Calculated properties

DFT (r2SCAN) run on Sc₁₂Co₆Rh in Im-3, #204 finished: E_f = -0.20 eV/atom
r2SCAN+rVV10 run on C₁₂H₁₂CuN₂O₆S in C2/c, #15 finished: E_f = -0.42 eV/atom
DFT (r2SCAN) run on TiPt₁₂Ga₃ in P4/mmm, #123 finished: E_f = -0.60 eV/atom
r2SCAN+rVV10 run on Rb₂MoS₃ in P-1, #2 finished: E_f = -1.14 eV/atom
r2SCAN+rVV10 run on RbAgMg₂Br₆ in C2/c, #15 finished: E_f = -1.42 eV/atom
r2SCAN+rVV10 run on Sr₄GeBr₄ in C2/m, #12 finished: E_f = -1.84 eV/atom
DFT (r2SCAN) run on Mg₂NiAg in P4/mmm, #123 finished: E_f = -0.09 eV/atom
DFT (r2SCAN) run on ScMg2Zn in I4/mmm finished: E_f = -0.19 eV/atom